Computed values

Crystal  Symmetry  System  Method  Result
Na3Ga3WO6(AsO4)2  P321, #150  -  DFT (r2SCAN)  volume 13 Å3/atom
Ga2TaSbO8 (010) surface  C2/c, #15  -  the study of adsorption in HSE06 (starting from r²SCAN's structures)  H adsorption energy (HSE06) -0.69 eV
AgAl2F7  Imma  -  DFT (r2SCAN)  magnetic moment 0.0 μB per atom
Be9Zn3As4Te6  C222, #21  start: r²SCAN  GW (G₀W₀@r²SCAN)  calculated E_gap 1.7 eV
VFeRuAl  F-43m  -  hybrid DFT (HSE06)  calculated E_gap 0.8 eV
Mn2AuTe6  Pnnm, #58  -  DFT (r2SCAN)  ΔE_f -0.3 eV per atom
MgMo2O7  C2/c, #15  -  DFT (r2SCAN)  magnetic moment 0.0 μB per atom
Mn3(PO4)2  P2_1/c, #14  -  r²SCAN+U  bulk modulus K 90 GPa
ordered Ba0.5Ca0.5S  R-3m, #166  -  DFT (r2SCAN)  density ρ 3.60 g/cc; cohesion energy 4.90 eV per atom
Sc2Rh3Ga9  C2/c, #15  -  DFT (r2SCAN)  ΔE_f -0.7 eV per atom
SrCaBN2F  Pnma  -  DFT (r2SCAN)  ΔE_f -2.1 eV per atom
MnFe4Ga  P-1, #2  -  DFT (r2SCAN)  volume 12 Å3/atom
TaW3B4  Imm2, #44  -  DFT (r2SCAN)  ΔE_f -0.5 eV per atom
CuBO2  I-42d  (101) surface  r²SCAN+U  surface energy 0.7 J/m2
Nb2WB2  P4/mbm  (301) surface  DFT (r2SCAN)  surface energy 3.5 J/m2
Ti7Nb2N9 (01-18) surface  R-3m, #166  -  DFT (r2SCAN)  E_vac − E_F 3.3 eV
Li6Cu7  R-3m, #166  -  DFT (r2SCAN)  bulk modulus K 60 GPa
Rh2ZnIn  Fm-3m, #225  -  r²SCAN+rVV10  magnetic moment 0.0 μB per atom
Fe8SnSe18  Pnnm, #58  -  r²SCAN+rVV10  ΔE_f -0.3 eV per atom
ordered BeSn0.5Si0.5N2  I-4, #82  -  DFT (r2SCAN)  magnetic moment 0.0 μB per atom
Ag5In5Sn2(SO4)12  P2/m, #10  -  hybrid DFT (HSE06)  ΔE_f -1.3 eV per atom
ordered Rb0.5KNa0.5Mg3SnO6  C2/m, #12  -  r²SCAN+rVV10  density ρ 4.52 g/cc; signed distance to the hull of all other phases (positive above) 71 meV atom⁻¹; cohesion energy 4.71 eV per atom
LiBa3LuSi2N6  Cc  -  r²SCANh  calculated min. direct gap 2.95 eV; calculated SOC-corrected band gap 2.94 eV; density ρ 5.66 g/cc; signed distance to the hull of all other phases (positive above) 76 meV atom⁻¹
Ti3In2Pb  Pmma, #51  -  DFT (r2SCAN)  calculated E_gap 0.0 eV